Simulation summary

formula; symmetry; case; method; remark; result
the reaction Mo(CH2CHCH2)Cp(CO)2* → Mo(CH2CHCH2)(CO)2* + (Cp)* on Mo(110) precovered with 4.6 NH per nm²; -; 1.75 nm² cell; harmonic transition-state theory on optB88-vdW//rev-vdW-DF2; "the same calculation in rev-vdW-DF2 missed its lab check on clean surfaces' barriers; a lower path may have been missed; only an estimate, as no saddle converged; may be too fast, as any rise to the separated fragments isn't counted; DFT didn't follow the whole path"; "log₁₀ of the forward rate constant k_f (s⁻¹) at 200 °C -8.9; log₁₀ of the forward rate constant k_f (s⁻¹) at 300 °C -5.1; log₁₀ of the forward rate constant k_f (s⁻¹) at 400 °C -2.4; decadic logarithm of the reactive sticking coefficient at 300 °C in the absence of blocking by the layer 0.0"
vitreous GeO2; -; reaction Ge-O + H2O → Ge-OH + H-O of one molecule with one Ge-O bond, for one representative 1.75 Å Ge–O bond, attacked Ge coordinated by 4 O, leaving O by 2 Ge, Ge–O–Ge angle 122°; r2SCAN+rVV10; "barely checked against measurements; a learned potential made the glass; other bonds change too; probably about 0.2 eV too low, to judge by coupled cluster on molecules; includes the molecule's move from another atom, where it may react more easily; the attacked bond doesn't fully break"; activation energy relative to the molecule's lowest-energy state next to the bond 1.36 eV
Al(CH3)2_ads + RuOF4_ads → Al(CH3)2F_ads + RuOF3_ads over Ru(0001); -; -; harmonic transition-state theory on rev-vdW-DF2; "this method missed its lab check on barriers; no saddle, as the path falls straight to the products; a reactant or product has no intact minimum; further bonds break past the saddle"; "log10 of the forward rate constant in s⁻¹ at 200 °C, per site at unit coverages 13.0; log10 of the forward rate constant in s⁻¹ at 300 °C, per site at unit coverages 13.1; log10 of the forward rate constant in s⁻¹ at 400 °C, per site at unit coverages 13.1"
elemental silicon-I; -; Ir interstitial, charge 0, spin 1/2, about Cs symmetry, nucleus: Ir with 6 Si at 2.33 to 2.44 Å, part of the defect, 2.33 Å from the atom with the most spin; HSE06 hybrid DFT; -; "Voronoi spin population of the atom 0.191 electrons; integrated d spin density inside the atomic PAW sphere 0.200 electrons"
gaseous Ir(C5Me5)(CO); -; name: carbonyl(pentamethylcyclopentadienyl)iridium; PBE0-D3(BJ)//ωB97X-D3(BJ); not checked against measurements; anion VDE 1.46 eV
TiCl4 adsorbed on Ge(100)-(2×1), with one OH and one H on each dimer, and every OH on the same side of the row; -; coverage 0.78 per nm², intact; ωB97M-V//r2SCAN+rVV10; not checked against measurements; adsorption energy, defined as E(adsorbate/surface) − E(surface) − E(free adsorbate) -1.27 eV
low-density amorphous InGaZnO4 (5.53 g/cm³); -; O atom (bonded to 4 In at 2.05 to 2.27 Å), defect-free quenched configuration #5; r2SCAN with semicore states; "such values missed their lab check; a learned potential made the glass"; ¹⁷O NMR quadrupolar coupling parameter C_Q 1.66 MHz
gas-phase RuOF4 + AlH3 ligand-exchange product complex before dissociation into RuH(O)F3 and AlH2F; -; spin singlet; ωB97X-D3(BJ); -; "molar entropy at 298 K and 1 bar referenced to the isolated reactants -138.1 J/(mol K); length of the extra fluorine-aluminum bond connecting the two reaction partners 1.84 angstrom; F-Al MBO (additional reactant–reactant bond) 0.54; q_Hirshfeld (first reactant fragment) -0.12 e"
monoclinic hafnium(IV) oxide; P2_1/c; H–Mg complex (H_i–Mg_Hf), charge 0, spin 1/2, about C1 symmetry, nucleus: Hf with 7 O at 2.06 to 2.17 Å, 2.06 Å from the atom with the most spin; HSE06 hybrid DFT; "this charge is never the stable one; the isotropic part lacks core polarization"; "principal component of A(¹⁷⁷Hf) with the smallest absolute value -21.8 MHz; principal component of A(¹⁷⁷Hf) with the second-largest magnitude -23.9 MHz; ¹⁷⁷Hf A-tensor eigenvalue of largest magnitude -24.2 MHz"
scission of chemisorbed Ta(CH3O) into adsorbed Ta and adsorbed CH3O on Al-terminated Al3Ta(110); -; -; RPBE//rev-vdW-DF2; -; energy barrier for the surface reaction from the adsorbed initial state 1.33 eV
N-site-doped GaN (P63mc, [S]/([S]+[N]) = 2.78%, N_S = 1.2×10²¹ cm⁻³); -; periodic dopants in charge state q = 0, undoped lattice parameters from r2SCAN, w/o SOC; HSE06 on r2SCAN geometries; this method missed its lab check; "c-axis electron conductivity mass of the pristine host under equivalent rigid-band n-type doping 0.413 m_e; optical mass tensor component normal to c for undoped host bands rigidly filled to the same electron density 0.465 m_e"
reaction chain-C6* → 2 CCC* on Ni/Si-terminated NiSi(111); -; chain-C6: a chain of bare carbon atoms; rev-vdW-DF2; "not checked against measurements; the surface itself rearranges"; ΔE of reaction with adsorbates at infinite separation -0.68 eV
α-quartz SiO2(0001) with 9.7 geminal silanols per nm²; -; "band of the Si-O stretch of OH bonded to Si (mixed with the motion of the slab's own bonds; the lower in wavenumber of 2 such; one mode per cell), 1.4 nm² supercell"; r2SCAN+rVV10; -; "average bond length for the stretching mode 1.637 angstrom; longitudinal Cartesian force constant between the bonded atoms 24.8 eV/Å²"
an isolated pair of neutral Ge and Hf atoms; -; lowest electronic state found, relative to the separate atoms; scalar-relativistic Hartree-Fock; not checked against measurements; "interaction energy at a separation of 0.35 Å 8030.5 eV; interaction energy at a separation of 0.4 Å 5419.5 eV; interaction energy at a separation of 0.45 Å 3794.5 eV; interaction energy at a separation of 0.5 Å 2728.0 eV; interaction energy at a separation of 0.6 Å 1459.1 eV; interaction energy at a separation of 0.7 Å 798.3 eV"
system of two uncharged Si atoms in free space; -; different orbitals for different spins, lowest state found; scalar-relativistic r2SCAN; -; "net number of unpaired spins at a separation of 0.7 Å 0.00; net number of unpaired spins at a separation of 0.8 Å 0.00; net number of unpaired spins at a separation of 0.9 Å 0.00; net number of unpaired spins at a separation of 1 Å 0.00; net number of unpaired spins at a separation of 1.1 Å 0.00; net number of unpaired spins at a separation of 1.2 Å 0.00"
ceric oxide; Fm-3m; CaF2-type, under pure shear stress on (111) along [11-2]; RPBE; past the first instability in r2SCAN; "shear component of the Cauchy stress at an imposed shear strain of 21% 9.96 GPa; shear component of the Cauchy stress at an imposed shear strain of 24.5% 9.76 GPa; shear component of the Cauchy stress at an imposed shear strain of 28% 7.52 GPa"
amorphous Al2O3 surface with OH at an areal density of 7.2 nm⁻²; -; "C atom (in C12H31N4W; bonded to 3 H and N; 0.6 Å above the adsorbate-free surface's top heavy atom; one of 3 alike) of reacted W(NtBu)2(NMe2)2 (turned into C12H31N4W (with H from the slab, on O)), adsorbed at an areal density of 0.45/nm²"; r2SCAN on r2SCAN+rVV10 geometries; "one small patch, and a learned potential made the glass; the surface is metastable, as it has a lower form; other products may be lower"; "ground-state Bader charge of C 0.33 e; C Bader charge (core-hole state, incl. hole charge) -0.78 e; Bader electron gain ΔN of the adsorbate in response to core ionization (overestimates the transferred charge) 0.07; max–min spread in initial-state C 1s chemical shifts among like atoms 0.24 eV"
4H-carborundum; -; interstitial C, M_tot = 1 μ_B at q = -1, M_tot = 0 μ_B at q = -2; DD-r2SCAN; such values missed their lab check; "structural relaxation energy of the q = -1 state from the atomic positions of the q = -2 state 0.49 eV; mean number of phonons emitted (Huang–Rhys factor) on relaxing in charge state -1 from the charge -2 geometry 8.4; effective vibrational energy ħΩ of the charge -1 state along the -1/-2 configuration coordinate 52 meV; structural relaxation energy of the q = -2 state from the atomic positions of the q = -1 state 0.45 eV; mean number of phonons emitted (Huang–Rhys factor) on relaxing in charge state -2 from the charge -1 geometry 7.1; effective vibrational energy ħΩ of the charge -2 state along the -1/-2 configuration coordinate 57 meV"
gas-phase dissociative ionization e⁻ + MoMeCl2 → MoMeCl + Cl⁺ + 2 e⁻; -; -; CCSD(T)//ωB97X-D3(BJ); not checked against measurements; thermodynamic threshold energy at 0 K 16.96 eV
reaction CH* → C* + H* on Si-terminated IrSi(011) (axes b < a < c); -; -; optB88-vdW//rev-vdW-DF2; "the same calculation in rev-vdW-DF2 missed its lab check; the surface itself rearranges"; energy barrier for the surface reaction from the adsorbed initial state 1.49 eV
non-crystalline Ga-Zn oxide of metal composition Ga:Zn = 1:5; -; "Zn atom (neighbours O at 1.90, 1.91, 1.96 and 2.03 Å; nearest metal Zn at 2.81 Å; 4.6 Å from the defect) at an O vacancy (charge +1; the missing O was bonded to 2 Ga and 1 Zn; nearest metals Ga at 1.8 Å, Ga at 2.0 Å, Zn at 2.6 Å, Zn at 3.0 Å and Zn at 3.4 Å)"; r2SCAN meta-GGA; "a learned potential made the glass; this form is never the stable one in HSE06"; "integrated s spin density within the atom's PAW sphere 0.004 electrons; p-orbital spin population in the atom's PAW sphere 0.006 electrons; d contribution to the atomic spin moment inside the PAW sphere 0.006 electrons"
clean W(110); -; "N atom (in C6H15NSi; bonded to 2 C and Si, and to W of the surface) of reacted SiH3(NiPr2) (split into C6H16NSi (on W) and H (on W)), adsorbed at an areal density of 0.88/nm²"; r2SCAN+rVV10; other products may be lower; "bond length d(N-C) 1.51 angstrom; bond length d(N-Si) 1.85 angstrom; N–W bond length to the surface 2.32 angstrom; height above the topmost non-hydrogen atom of the adsorbate-free surface 2.4 angstrom"
gaseous BMe(NH3); -; name: ammine(methyl)boron; ωB97M-V//ωB97X-D3(BJ); -; "B 2p AO contribution to the ionized MO (vertical ionization) 43 %; B 2s AO contribution to the ionized MO (vertical ionization) 34 %; H 1s AO contribution to the ionized MO (vertical ionization) 10 %; proportion of the orbital losing an electron on vertical ionization that is not described by the free atoms' occupied shells 7 %; root-mean-square orbital radius r_rms of the electron removed by vertical ionization 1.6 angstrom"
[Mo(NH3)(H2O)5]³⁺(aq); -; octahedral, S = 3/2; B3LYP-D4/C-PCM with no outer waters; -; "r(O–H) for the most positive H 0.974 angstrom; E_ZPE 427.1 kJ/mol; coordination number of molybdenum 6"